DFT results

formula  symmetry  case  method  remark  result
tetragonal GaCoMg  I4mm, no. 107  in the unit cell of MgRuGa  rMGGAC  -  density of states within about 0.2 eV of the Fermi level 0.418 states/eV per atom; mean Fermi velocity 3.951 10⁵ m/s; spin polarisation near the Fermi level -60.11 %; largest spin moment on one atom 1.633 μB
cubic AlZnAgSc  F-43m, no. 216  (001) in-plane biaxial strain of +1%  r²SCAN  doubtful: the average over energy may be far from the value at the Fermi level itself, and can even change the other way  density of states within about 0.2 eV of the Fermi level 0.287 states/eV per atom